Compound  Symmetry  Case  Theory  Remark  Highest zone-center phonon frequency [cm⁻¹]
tetragonal In<sub>2</sub>GaAlS<sub>4</sub>  I-4, tetragonal  -  GGA-PBEsol  without LO-TO splitting  439
monoclinic Si<sub>3</sub>C<sub>2</sub>  Cm, monoclinic  -1.6% biaxial strain in the (001) plane  GGA-PBEsol  without LO-TO splitting  1002
Cu2Si  Fm-3m  -  HISS  without LO-TO splitting  320
monoclinic In<sub>4</sub>BAs<sub>2</sub>PSb<sub>2</sub>  Cm, monoclinic  -1.6% biaxial strain in the (001) plane  r²SCAN  without LO-TO splitting  576
trigonal VWP<sub>2</sub>  P-3m1, trigonal  -  PET-OMat-S (machine-learned potential)  without LO-TO splitting  438
monoclinic Sc<sub>2</sub>TlO<sub>4</sub>F  C2/m, monoclinic  -  GGA-PBEsol  without LO-TO splitting  584
orthorhombic Si<sub>4</sub>GeSn<sub>3</sub>  Cmm2, orthorhombic  +4.5% biaxial strain in the (001) plane, other dimensions held  PET-MAD-S 1.6 (machine-learned potential)  without LO-TO splitting  375
cubic CsSrIrH<sub>6</sub>  F-43m, cubic  -  GGA-PBEsol  without LO-TO splitting  1992
orthorhombic PtF<sub>4</sub>  Fdd2, orthorhombic  -  r²SCAN  without LO-TO splitting  670
orthorhombic Cr<sub>5</sub>Pt  Cmmm, orthorhombic  -  PET-OMat-S (machine-learned potential)  without LO-TO splitting  280
Ga2Hf2O7  C2/m  -  GGA-PBEsol  without LO-TO splitting  789
trigonal WHfS<sub>3</sub>Se  P3m1, trigonal  -  r2SCAN+rVV10  without LO-TO splitting  354
orthorhombic Au<sub>2</sub>GeTe<sub>3</sub>  Imm2, orthorhombic  -  r²SCAN  without LO-TO splitting  207
tetragonal LiTlCd<sub>2</sub>F<sub>4</sub>Cl<sub>2</sub>  I4mm, tetragonal  at 1 GPa  PET-OMat-S (machine-learned potential)  without LO-TO splitting  434
orthorhombic MgScNO  Pmma, orthorhombic  -  r²SCAN  without LO-TO splitting  587
hexagonal TaRhCo  P6<sub>3</sub>/mmc, hexagonal  +3% biaxial strain in the (0001) plane, other dimensions held  GGA-PBEsol  without LO-TO splitting  258
tetragonal LiZrBi  P4/nmm, tetragonal  on the lattice of ScZrBi  HSE  without LO-TO splitting  247
α′-Ag<sub>3</sub>In  Pm-3m, cubic  -  BEEF-vdW  without LO-TO splitting  134
InGaAl3As5  Imm2, #44  cell parameters taken from InGaAl3P5  GGA-PBEsol  without LO-TO splitting  419
monoclinic Ga<sub>3</sub>AlN<sub>3</sub>Sb  Cm, monoclinic  on the lattice of In3AlN3Sb  PET-MAD-S 1.6 (machine-learned potential)  without LO-TO splitting  595
Ti2Si  I4/mcm  -  HSE  without LO-TO splitting  465
hexagonal YFI<sub>2</sub>  P6<sub>3</sub>/mmc, hexagonal  -  HSE06+D3  without LO-TO splitting  301
cubic MgPo  F-43m, cubic  -  PET-MAD-S 1.6+D3(BJ) (machine-learned potential)  without LO-TO splitting  233
tetragonal Sr<sub>3</sub>CdIn<sub>2</sub>  P4/mmm, tetragonal  -  PET-OMat-S (machine-learned potential)  without LO-TO splitting  105